triclinic C13H23N3O3 [P1, #1]; hybrid DFT (HSE06); calculated VBM–CBM gap: 6.1 eV